{"formula": "Hf₃Zr₂N₅", "sg": "C2/m, monoclinic", "case": "tin at the zirconium position, 1-in-6 replacement", "xc": "PBE", "average DOS within approximately ±0.4 eV of the Fermi level [states/eV per atom]": 0.295}
{"formula": "Si₃Ge₅", "sg": "P3m1, trigonal", "xc": "HSE06", "calculated largest spacing between adjacent energy levels near the Fermi level [eV]": 0.958, "calculated energy of the lowest unoccupied state relative to the highest occupied state [eV]": 0.958}
{"formula": "Sr₃GaP₃", "sg": "Cmce, orthorhombic", "case": "neutral strontium vacancy (8-fold site), supercell size: 28 atoms, reference: pure elements", "xc": "PBE+D3(BJ)", "remark": "doubtful: it includes the strain energy of another functional's geometry", "formation energy E_f [eV]": 4.7}
{"formula": "SrSi2", "sg": "P-3m1", "case": "(11-20) surface, 9.9 Å film", "xc": "PBEsol", "work function Φ [eV]": 3.5}
{"formula": "(112̄0) Ge₃C surface", "sg": "P3m1, trigonal", "case": "d_slab = 8.9 Å", "xc": "PBE+D3", "remark": "doubtful: it includes the strain energy of another functional's geometry", "surface energy γ [J/m²]": 0.5}
{"formula": "Sn₂SeS", "sg": "P4/mmm, tetragonal", "xc": "SevenNet-0 (machine-learned potential)", "Γ-point frequency of the computational cell's topmost phonon branch [cm⁻¹]": 69.94}
{"formula": "GaAs", "sg": "P3̄m1, trigonal", "case": "neutral arsenic vacancy, 36-atom supercell", "xc": "PBE", "average DOS within approximately ±0.4 eV of the Fermi level [states/eV per atom]": 0.435}
{"formula": "Li₂Ga₂SiGe", "sg": "P4̄m2, tetragonal", "case": "neutral germanium-on-gallium antisite defect, supercell size: 24 atoms, reference: pure elements", "xc": "r2SCAN", "formation energy E_f [eV]": 1.1}